First-principles data

r2SCAN meta-GGA predicts that F on P's site in zinc-blende GaP in F-43m (neutral, F relaxed off the site, like an interstitial beside a vacancy) has an interatomic distance from F to each of its 2 nearest Ga among the neighbours of F and of its original site of 2.01 Å, a spring constant for stretching between fluorine and each of the 2 closest gallium atoms adjacent to it or to its initial position of 2.9 eV/Å², a F–Ga distance (3rd to 4th nearest Ga among the neighbors of F and of its initial site) of 2.93 Å and a radial force constant for the 3rd to 4th shortest F–Ga contacts (counting Ga atoms neighbouring F or its unrelaxed site) of 0.1 eV/Å².

DFT (PBEsol) predicts that interstitial F in ZnInGaO4 (indium gallium zinc oxide) in R3m, No. 160 (ordered cell, defect charge -1) (remark: its small supercell probably lowers the symmetry) has a F–Ga distance to the 3 nearest Ga neighbors of 1.98 Å, a k_stretch(F–Ga) for the 3 nearest Ga atoms of 4.4 eV/Å², a F–O distance to the 3 nearest O neighbors of 2.24 Å, a k_stretch(F–O) for the 3 nearest O atoms of 7.7 eV/Å², a 4th to 6th shortest F–O interatomic distance of 2.40 Å and a bond-stretching force constant k between F and its 4th through 6th closest O atoms of 4.2 eV/Å².